We ran vdW-DF-C09 on HfZr2CN2 (P3m1, No. 156) and found that its D(E) averaged from about 0.4 eV below to about 0.4 eV above E_F is 0.278 states/eV per atom.

When Ta2NbC3(001) (I4/mmm, No. 139) (6.7 Å film) is calculated with GGA-PBEsol (remark: doubtful: it includes the strain energy of another functional's geometry), the surface energy σ is 1.9 J m-2.

We ran r²SCAN on a neutral magnesium antisite on the zinc site (site 1 of 2) in MgZn3O4 (Amm2, No. 38) (32-atom cell) and found that its average outward displacement of the defect's nearest neighbors is -0.017 Å and its maximum host-atom displacement is 0.018 Å.

We ran GGA-PBEsol on LiAgNb2N3F3 (C2) and found that its average distance between Li and its 3 nearest neighbours is 1.981 Å and its average distance between Ag and its 3 nearest neighbours is 2.279 Å.

We ran GGA-PBEsol on barium incorporated on the rubidium sublattice in RbCsPtI6 (F-43m, No. 216) (1 in 4) (remark: doubtful) and found that its ΔE_sub is -2.2 eV.

We ran GGA-PBE on Cd2HfTiO6 (R3, No. 146) and found that its atomic volume is 12 Å³/atom.

We ran r²SCAN on Tl5RbCl5Br (Pmmm) and found that its calculated max. energy gap near E_F is 2.949 eV and its calculated gap between the highest occupied and lowest unoccupied levels is 2.949 eV.

We ran GGA-PBE on a neutral N vacancy (next to 4 Si) in GeSi5N8 (R-3m) (28-atom cell, from the pure elements) and found that its E_f is 4.9 eV.

We ran GGA-PBE on a neutral gallium antisite on the antimony site (next to 3 Al and 1 Ga) in GaAl5As4Sb2 (P1, No. 1) (24-atom cell) and found that its calculated gap between the highest occupied and lowest unoccupied levels is 0.000 eV.

When a 2D slab of SnGeSeTe (Pmc21, No. 26) (1 layer) is calculated with rev-vdW-DF2 (remark: doubtful), the energy of cleavage is 0.5 J m-2.

When FeCoNi (P3m1, No. 156) is calculated with GGA-PBE, the D(E) averaged from about 0.2 eV below to about 0.2 eV above E_F is 1.225 states/eV per atom, the Fermi velocity averaged over the Fermi surface is 2.453 10⁵ m/s, the DOS spin polarization near E_F is -71.55 % and the largest on-site spin moment is 2.521 μB.

We ran LDA on HfTaZr2Nb4W4 (Pmm2, No. 25) and found that its atomic volume is 18 Å³/atom.